Task: estimate the DFT-HSE06 result for W2Pt2S6TeSe (Cm).
Answer: theoretical Eg 0.00 eV

Task: estimate the DD-RSH-CAM+SOC result for La2Hf2O7 (P21).
Answer: theoretical Eg 7.07 eV
In experiments on La2Hf2O7 (amorphous), the optical gap is 5.45 eV (film, indirect, annealed at 900 C, transmittance Tauc plot).

Q: What does DFT-HSE06 give for the V-Cu compound VCu (No. 221) (same cell size and shape as VRu)?
A: The theoretical Eg is 0.00 eV.

Task: estimate the r2SCAN+rVV10 result for Sb₄Te₃ (No. 166) (under biaxial strain of -2.25% in the (0001) plane).
Answer: theoretical Eg 0.00 eV

Task: estimate the DFT (LDA) result for C₂₈H₁₆N₂ (No. 15) (applied [010]–[001] shear of +3.6%).
Answer: theoretical Eg 1.49 eV

Task: estimate the BEEF-vdW result for BiSbSe4 (C2/m).
Answer: theoretical Eg 0.00 eV

Q: What does DFT-r2SCAN give for Ba4SnGeBi4 (Cm) (-1.2% biaxial strain in the (010) plane)?
A: The theoretical Eg is 0.00 eV.

Q: What does BEEF-vdW give for the vanadium tantalum carbide VTa₅C₆ (No. 12) (same cell size and shape as VZr₅C₆)?
A: The theoretical Eg is 0.00 eV.